Computed values

Within r2SCAN+rVV10, γ-NaAsSe2 (No. 7) is found to have a mean Bader basin volume (Na) of 9.6 Å³, a mean Bader basin volume (As) of 22.2 Å³ and a mean Bader basin volume (Se) of 35.2 Å³.